HSE06 with r²SCAN's spin-orbit shift run on 1L-WTeS/1L-BiTeBr finished: computed band gap of BiTeBr = 1.41 eV, computed band gap of WTeS = 1.65 eV
HSE06 with r²SCAN's spin-orbit shift run on 1L-CaI2/1L-MoSSe finished: computed band gap of MoSSe = 1.94 eV, computed band gap of CaI2 = 4.65 eV